Compound; Space group; Method; Remark; Formation energy from the elements [eV per atom]
Nb₃Ta₂HfC₆; P4mm; r²SCAN; -; -0.78
TiWC₂; Amm2; HSE; doubtful: it includes the strain energy of another functional's geometry; -0.20